Relaxed structures from a DFT study of In on Al's site at the perfect basal screw dislocation in AlN (P63mc)

They can include metastable forms and reference structures, such as a clean host or a free molecule. Learned potentials proposed many of the starting structures, and made any amorphous part.

The defect in the perfect supercell (Al287InN288), relaxed in r2SCAN:
576
Lattice="16.144 -14.9349 0 16.144 14.9349 0 0 0 12.4276" pbc="T T T"
N 17.939 -12.84 0
Al 14.351 -12.458 0
N 14.35 -10.556 0
N 19.752 -10.52 0
Al 12.555 -9.97 0
Al 17.938 -9.973 0
N 12.555 -8.07 0
N 17.938 -8.067 0
N 23.32 -8.07 0
Al 8.97 -7.485 0
Al 14.346 -7.474 0
Al 19.732 -7.481 0
N 8.972 -5.585 0
N 14.349 -5.577 0
N 19.732 -5.58 0
N 25.112 -5.583 0
Al 7.178 -4.998 0
Al 12.556 -4.992 0
Al 17.938 -4.993 0
Al 23.32 -4.992 0
N 7.179 -3.098 0
N 12.557 -3.093 0
N 17.938 -3.093 0
N 23.317 -3.093 0
N 28.694 -3.097 0
Al 3.627 -2.546 0
Al 8.973 -2.506 0
Al 14.351 -2.505 0
Al 19.731 -2.505 0
Al 25.111 -2.505 0
N 3.785 -0.675 0
N 8.981 -0.607 0
N 14.352 -0.605 0
N 19.731 -0.605 0
N 25.109 -0.605 0
N 30.492 -0.607 0
In 1.796 -0.02 0
Al 7.189 -0.02 0
Al 12.559 -0.017 0
Al 17.938 -0.017 0
Al 23.316 -0.016 0
Al 28.694 -0.018 0
N 7.179 1.883 0
N 12.558 1.883 0
N 17.938 1.883 0
N 23.317 1.883 0
N 28.7 1.884 0
Al 3.615 2.527 0
Al 8.973 2.473 0
Al 14.351 2.472 0
Al 19.731 2.472 0
Al 25.111 2.472 0
N 8.97 4.373 0
N 14.351 4.372 0
N 19.731 4.371 0
N 25.113 4.372 0
Al 7.178 4.965 0
Al 12.556 4.959 0
Al 17.938 4.96 0
Al 23.319 4.959 0
N 12.554 6.857 0
N 17.938 6.86 0
N 23.321 6.858 0
Al 14.348 7.443 0
Al 19.731 7.449 0
Al 8.97 7.452 0
N 14.344 9.338 0
N 19.732 9.352 0
Al 12.553 9.937 0
Al 17.938 9.945 0
N 17.939 11.861 0
Al 14.346 12.421 0
N 15.246 -13.048 1.556
Al 17.027 -12.407 1.576
N 11.658 -10.561 1.553
N 17.031 -10.52 1.57
Al 15.237 -9.954 1.557
Al 20.637 -9.954 1.56
N 9.866 -8.074 1.554
N 15.241 -8.059 1.554
N 20.632 -8.059 1.558
Al 11.659 -7.482 1.554
Al 17.041 -7.481 1.554
Al 22.426 -7.477 1.554
N 6.285 -5.592 1.554
N 11.661 -5.583 1.554
N 17.041 -5.58 1.554
N 22.424 -5.579 1.554
Al 9.867 -4.995 1.554
Al 15.247 -4.992 1.554
Al 20.629 -4.992 1.553
Al 26.009 -4.995 1.554
N 4.499 -3.118 1.568
N 9.869 -3.095 1.554
N 15.248 -3.093 1.554
N 20.628 -3.093 1.553
N 26.006 -3.095 1.554
Al 6.289 -2.51 1.559
Al 11.662 -2.505 1.554
Al 17.041 -2.505 1.553
Al 22.421 -2.505 1.554
Al 27.799 -2.507 1.554
N 6.317 -0.61 1.569
N 11.665 -0.605 1.554
N 17.041 -0.605 1.553
N 22.42 -0.605 1.553
N 27.797 -0.606 1.554
Al 4.534 -0.018 1.571
Al 9.872 -0.017 1.555
Al 15.248 -0.017 1.554
Al 20.627 -0.017 1.553
Al 26.004 -0.017 1.553
Al 31.35 -0.018 1.583
N 4.489 1.887 1.552
N 9.868 1.883 1.554
N 15.248 1.883 1.553
N 20.628 1.883 1.553
N 26.007 1.883 1.553
Al 6.286 2.476 1.555
Al 11.662 2.472 1.554
Al 17.041 2.472 1.553
Al 22.421 2.472 1.553
Al 27.801 2.474 1.553
N 6.283 4.376 1.555
N 11.66 4.371 1.554
N 17.041 4.371 1.553
N 22.422 4.371 1.554
Al 9.867 4.962 1.554
Al 15.248 4.96 1.554
Al 20.628 4.96 1.553
Al 26.009 4.962 1.553
N 9.865 6.861 1.554
N 15.247 6.859 1.554
N 20.63 6.859 1.553
Al 11.659 7.449 1.554
Al 17.041 7.449 1.553
Al 22.425 7.445 1.554
N 11.657 9.348 1.554
N 17.04 9.351 1.553
Al 15.238 9.925 1.554
Al 20.635 9.925 1.56
N 15.227 11.817 1.556
Al 17.021 12.389 1.585
N 0.798 -0.676 1.718
N 17.935 -13.048 3.106
Al 14.344 -12.459 3.11
N 14.346 -10.558 3.109
N 19.731 -10.556 3.106
Al 12.553 -9.971 3.108
Al 17.94 -9.954 3.115
N 12.555 -8.071 3.108
N 17.94 -8.059 3.112
N 23.32 -8.071 3.108
Al 8.969 -7.485 3.107
Al 14.347 -7.477 3.109
Al 19.734 -7.474 3.11
N 8.972 -5.586 3.108
N 14.35 -5.579 3.109
N 19.732 -5.577 3.108
N 25.112 -5.584 3.107
Al 7.178 -4.998 3.109
Al 12.556 -4.993 3.108
Al 17.937 -4.992 3.107
Al 23.319 -4.993 3.108
N 7.184 -3.1 3.112
N 12.558 -3.093 3.107
N 17.937 -3.093 3.107
N 23.317 -3.093 3.107
N 28.691 -3.1 3.109
Al 3.59 -2.514 3.108
Al 8.975 -2.507 3.109
Al 14.351 -2.505 3.107
Al 19.731 -2.505 3.107
Al 25.11 -2.506 3.107
N 3.588 -0.607 3.104
N 8.984 -0.607 3.112
N 14.353 -0.605 3.107
N 19.731 -0.605 3.107
N 25.108 -0.605 3.107
N 30.459 -0.61 3.127
Al 7.195 -0.016 3.117
Al 12.56 -0.016 3.108
Al 17.938 -0.017 3.107
Al 23.316 -0.016 3.107
Al 28.68 -0.016 3.115
N 7.181 1.886 3.11
N 12.558 1.883 3.107
N 17.938 1.883 3.107
N 23.317 1.883 3.107
N 28.694 1.885 3.108
Al 3.588 2.477 3.105
Al 8.974 2.474 3.108
Al 14.351 2.472 3.107
Al 19.731 2.472 3.107
Al 25.111 2.473 3.107
N 8.971 4.374 3.108
N 14.35 4.371 3.107
N 19.731 4.371 3.107
N 25.112 4.372 3.107
Al 7.179 4.964 3.109
Al 12.556 4.96 3.107
Al 17.937 4.959 3.107
Al 23.319 4.96 3.107
N 12.555 6.859 3.107
N 17.937 6.859 3.107
N 23.32 6.859 3.108
Al 14.349 7.445 3.109
Al 19.733 7.442 3.109
Al 8.97 7.452 3.107
N 14.346 9.342 3.111
N 19.735 9.338 3.111
Al 12.553 9.936 3.108
Al 17.941 9.924 3.114
N 17.945 11.816 3.122
Al 14.339 12.425 3.111
Al 1.787 -0.018 3.15
N 15.245 -13.051 4.661
Al 17.039 -12.457 4.663
N 11.657 -10.561 4.661
N 17.04 -10.557 4.662
Al 15.245 -9.969 4.661
Al 20.63 -9.97 4.661
N 9.866 -8.073 4.661
N 15.247 -8.069 4.661
N 20.629 -8.07 4.662
Al 11.659 -7.483 4.661
Al 17.04 -7.476 4.662
Al 22.423 -7.482 4.661
N 6.28 -5.587 4.661
N 11.661 -5.583 4.661
N 17.04 -5.578 4.662
N 22.422 -5.582 4.66
Al 9.867 -4.995 4.661
Al 15.247 -4.991 4.661
Al 20.629 -4.991 4.661
Al 26.008 -4.996 4.661
N 4.489 -3.098 4.663
N 9.871 -3.096 4.662
N 15.248 -3.092 4.661
N 20.627 -3.092 4.661
N 26.004 -3.096 4.661
Al 6.282 -2.508 4.661
Al 11.663 -2.505 4.661
Al 17.041 -2.504 4.66
Al 22.421 -2.504 4.66
Al 27.797 -2.507 4.662
N 0.891 -0.61 4.687
N 6.284 -0.606 4.662
N 11.666 -0.606 4.662
N 17.042 -0.605 4.66
N 22.419 -0.605 4.66
N 27.788 -0.607 4.665
Al 4.489 -0.018 4.661
Al 9.874 -0.016 4.663
Al 15.249 -0.016 4.66
Al 20.627 -0.016 4.66
Al 26 -0.016 4.662
Al 31.384 -0.02 4.665
N 4.486 1.884 4.659
N 9.869 1.884 4.662
N 15.248 1.883 4.66
N 20.627 1.883 4.66
N 26.005 1.884 4.661
Al 6.28 2.474 4.661
Al 11.662 2.473 4.661
Al 17.041 2.471 4.66
Al 22.421 2.472 4.66
Al 27.798 2.474 4.662
N 6.279 4.375 4.661
N 11.661 4.372 4.661
N 17.041 4.37 4.66
N 22.422 4.37 4.66
Al 9.867 4.962 4.661
Al 15.247 4.958 4.661
Al 20.629 4.958 4.661
Al 26.008 4.962 4.661
N 9.866 6.861 4.661
N 15.246 6.856 4.662
N 20.63 6.856 4.662
Al 11.659 7.449 4.661
Al 17.04 7.444 4.662
Al 22.423 7.448 4.661
N 11.656 9.348 4.661
N 17.038 9.341 4.663
Al 15.246 9.935 4.661
Al 20.63 9.936 4.662
N 15.245 11.836 4.661
Al 17.041 12.424 4.666
N 17.94 -13.047 6.214
Al 14.347 -12.462 6.214
N 14.349 -10.561 6.214
N 19.732 -10.559 6.214
Al 12.555 -9.972 6.214
Al 17.938 -9.969 6.214
N 12.556 -8.072 6.214
N 17.938 -8.069 6.214
N 23.319 -8.072 6.214
Al 8.969 -7.485 6.214
Al 14.349 -7.481 6.214
Al 19.732 -7.48 6.214
N 8.97 -5.585 6.214
N 14.351 -5.582 6.214
N 19.731 -5.581 6.214
N 25.111 -5.584 6.214
Al 7.177 -4.996 6.214
Al 12.557 -4.994 6.214
Al 17.938 -4.99 6.214
Al 23.318 -4.994 6.214
N 7.18 -3.096 6.214
N 12.56 -3.094 6.214
N 17.938 -3.092 6.214
N 23.316 -3.095 6.214
N 28.696 -3.097 6.214
Al 3.589 -2.509 6.214
Al 8.973 -2.506 6.214
Al 14.352 -2.504 6.214
Al 19.731 -2.503 6.214
Al 25.108 -2.506 6.214
N 3.591 -0.606 6.214
N 8.974 -0.606 6.214
N 14.354 -0.605 6.214
N 19.731 -0.604 6.214
N 25.104 -0.606 6.214
N 30.483 -0.608 6.214
Al 1.796 -0.014 6.214
Al 7.18 -0.016 6.214
Al 12.562 -0.016 6.214
Al 17.938 -0.016 6.214
Al 23.313 -0.016 6.214
Al 28.691 -0.018 6.214
N 7.177 1.884 6.214
N 12.559 1.883 6.214
N 17.937 1.883 6.214
N 23.316 1.883 6.214
N 28.696 1.884 6.214
Al 3.59 2.475 6.214
Al 8.971 2.473 6.214
Al 14.352 2.471 6.214
Al 19.731 2.471 6.214
Al 25.109 2.473 6.214
N 8.97 4.373 6.214
N 14.35 4.37 6.214
N 19.732 4.369 6.214
N 25.111 4.373 6.214
Al 7.176 4.963 6.214
Al 12.557 4.961 6.214
Al 17.938 4.958 6.214
Al 23.318 4.961 6.214
N 12.556 6.86 6.214
N 17.939 6.856 6.214
N 23.32 6.86 6.214
Al 14.349 7.448 6.214
Al 19.732 7.446 6.214
Al 8.969 7.451 6.214
N 14.348 9.347 6.214
N 19.733 9.345 6.214
Al 12.554 9.938 6.214
Al 17.938 9.933 6.214
N 17.941 11.831 6.214
Al 14.346 12.427 6.214
N 0.891 -0.61 7.741
N 15.245 -13.051 7.767
Al 17.039 -12.457 7.764
N 11.657 -10.561 7.766
N 17.04 -10.557 7.765
Al 15.245 -9.969 7.767
Al 20.63 -9.97 7.767
N 9.866 -8.073 7.767
N 15.247 -8.069 7.767
N 20.629 -8.07 7.766
Al 11.659 -7.483 7.767
Al 17.04 -7.476 7.765
Al 22.423 -7.482 7.767
N 6.28 -5.587 7.767
N 11.661 -5.584 7.767
N 17.04 -5.578 7.766
N 22.422 -5.582 7.767
Al 9.867 -4.995 7.767
Al 15.247 -4.991 7.766
Al 20.629 -4.991 7.766
Al 26.008 -4.996 7.767
N 4.489 -3.098 7.765
N 9.871 -3.096 7.766
N 15.248 -3.092 7.767
N 20.627 -3.092 7.767
N 26.004 -3.096 7.766
Al 6.282 -2.508 7.767
Al 11.663 -2.505 7.766
Al 17.041 -2.504 7.768
Al 22.421 -2.504 7.767
Al 27.797 -2.507 7.766
N 6.284 -0.606 7.766
N 11.666 -0.606 7.766
N 17.042 -0.605 7.768
N 22.419 -0.605 7.768
N 27.788 -0.607 7.762
Al 4.489 -0.018 7.767
Al 9.874 -0.016 7.764
Al 15.249 -0.016 7.768
Al 20.626 -0.016 7.768
Al 26 -0.016 7.765
Al 31.384 -0.02 7.762
N 4.486 1.884 7.769
N 9.869 1.884 7.766
N 15.248 1.883 7.768
N 20.627 1.883 7.768
N 26.005 1.884 7.767
Al 6.28 2.474 7.767
Al 11.662 2.473 7.767
Al 17.041 2.471 7.768
Al 22.421 2.472 7.768
Al 27.799 2.474 7.766
N 6.279 4.374 7.767
N 11.661 4.372 7.767
N 17.041 4.37 7.768
N 22.422 4.371 7.767
Al 9.867 4.962 7.767
Al 15.247 4.958 7.767
Al 20.629 4.958 7.767
Al 26.008 4.962 7.767
N 9.866 6.861 7.767
N 15.246 6.856 7.766
N 20.63 6.856 7.766
Al 11.659 7.449 7.767
Al 17.04 7.444 7.766
Al 22.423 7.448 7.767
N 11.656 9.348 7.766
N 17.038 9.341 7.764
Al 15.246 9.935 7.767
Al 20.63 9.936 7.766
N 15.245 11.836 7.767
Al 17.041 12.424 7.762
N 17.935 -13.048 9.321
Al 14.344 -12.459 9.317
N 14.346 -10.558 9.319
N 19.731 -10.556 9.322
Al 12.553 -9.971 9.319
Al 17.94 -9.954 9.312
N 12.555 -8.071 9.32
N 17.94 -8.059 9.316
N 23.32 -8.071 9.32
Al 8.969 -7.485 9.32
Al 14.347 -7.477 9.319
Al 19.734 -7.474 9.318
N 8.972 -5.586 9.32
N 14.35 -5.579 9.319
N 19.732 -5.576 9.319
N 25.112 -5.584 9.32
Al 7.178 -4.998 9.319
Al 12.556 -4.993 9.32
Al 17.937 -4.992 9.321
Al 23.319 -4.993 9.32
N 7.184 -3.1 9.316
N 12.558 -3.093 9.321
N 17.937 -3.093 9.321
N 23.317 -3.093 9.32
N 28.691 -3.1 9.318
Al 3.59 -2.514 9.32
Al 8.975 -2.507 9.319
Al 14.351 -2.505 9.321
Al 19.731 -2.505 9.321
Al 25.11 -2.505 9.32
N 3.588 -0.607 9.323
N 8.984 -0.607 9.315
N 14.353 -0.605 9.321
N 19.731 -0.605 9.321
N 25.108 -0.605 9.321
N 30.459 -0.61 9.3
Al 1.787 -0.017 9.277
Al 7.195 -0.016 9.311
Al 12.56 -0.016 9.32
Al 17.938 -0.016 9.321
Al 23.316 -0.016 9.321
Al 28.68 -0.016 9.312
N 7.181 1.885 9.318
N 12.558 1.883 9.32
N 17.938 1.883 9.321
N 23.317 1.883 9.321
N 28.694 1.885 9.319
Al 3.588 2.477 9.323
Al 8.974 2.474 9.319
Al 14.351 2.472 9.321
Al 19.731 2.472 9.321
Al 25.111 2.473 9.321
N 8.972 4.373 9.32
N 14.35 4.371 9.321
N 19.731 4.372 9.321
N 25.112 4.372 9.321
Al 7.179 4.964 9.319
Al 12.556 4.96 9.321
Al 17.937 4.959 9.321
Al 23.319 4.96 9.32
N 12.555 6.859 9.32
N 17.937 6.859 9.321
N 23.32 6.859 9.32
Al 14.349 7.445 9.319
Al 19.733 7.442 9.319
Al 8.97 7.452 9.32
N 14.346 9.342 9.317
N 19.735 9.338 9.317
Al 12.553 9.936 9.319
Al 17.941 9.924 9.314
N 17.945 11.816 9.306
Al 14.339 12.425 9.317
N 0.798 -0.675 10.709
Al 31.35 -0.018 10.844
Al 17.021 12.389 10.843
N 15.246 -13.048 10.871
Al 17.027 -12.408 10.852
N 11.658 -10.561 10.874
N 17.03 -10.52 10.858
Al 15.237 -9.954 10.871
Al 20.637 -9.954 10.868
N 9.866 -8.074 10.874
N 15.241 -8.059 10.874
N 20.632 -8.059 10.87
Al 11.659 -7.482 10.874
Al 17.041 -7.481 10.874
Al 22.426 -7.477 10.873
N 6.285 -5.592 10.874
N 11.661 -5.583 10.874
N 17.041 -5.58 10.874
N 22.424 -5.579 10.874
Al 9.867 -4.995 10.874
Al 15.247 -4.992 10.874
Al 20.629 -4.992 10.874
Al 26.009 -4.995 10.874
N 4.499 -3.118 10.86
N 9.869 -3.095 10.874
N 15.248 -3.093 10.874
N 20.628 -3.093 10.874
N 26.006 -3.095 10.874
Al 6.289 -2.51 10.869
Al 11.662 -2.505 10.874
Al 17.041 -2.505 10.874
Al 22.421 -2.505 10.874
Al 27.799 -2.507 10.873
N 6.317 -0.61 10.859
N 11.665 -0.605 10.874
N 17.041 -0.605 10.874
N 22.42 -0.605 10.874
N 27.797 -0.606 10.874
Al 4.534 -0.018 10.856
Al 9.872 -0.017 10.873
Al 15.248 -0.017 10.874
Al 20.627 -0.017 10.874
Al 26.004 -0.017 10.874
N 4.489 1.887 10.876
N 9.868 1.883 10.873
N 15.248 1.883 10.874
N 20.628 1.883 10.874
N 26.007 1.884 10.874
Al 6.286 2.476 10.872
Al 11.662 2.472 10.874
Al 17.041 2.472 10.874
Al 22.421 2.472 10.874
Al 27.801 2.474 10.875
N 6.283 4.376 10.872
N 11.66 4.371 10.874
N 17.041 4.371 10.874
N 22.422 4.371 10.874
Al 9.867 4.962 10.874
Al 15.248 4.96 10.874
Al 20.628 4.96 10.875
Al 26.009 4.962 10.874
N 9.865 6.861 10.874
N 15.247 6.859 10.873
N 20.63 6.859 10.875
Al 11.659 7.449 10.874
Al 17.041 7.449 10.875
Al 22.425 7.445 10.874
N 11.657 9.348 10.874
N 17.04 9.351 10.875
Al 15.238 9.925 10.873
Al 20.635 9.925 10.867
N 15.227 11.817 10.872
